DFT results

crystal, symmetry, system, theory, remark, CQ(⁹⁵Mo) [MHz]
wurtzite aluminum nitride, P6₃mc, "aluminum-site molybdenum, charge +1, spin 1, about C3v symmetry, nucleus: Mo with 4 N at 1.96 to 2.06 Å, part of the defect and with the most spin", PBEsol on HSE06 geometries, not checked against measurements, -0.02
cubic indium oxide, -, "indium-site molybdenum, charge +1, spin 1, on the In site with 6 O at a mean 2.19 Å, about C2 symmetry, nucleus: Mo with 6 O at 2.01 to 2.16 Å, part of the defect and with the most spin", DD-PBE0 on HSE06 geometries, not checked against measurements, 7.51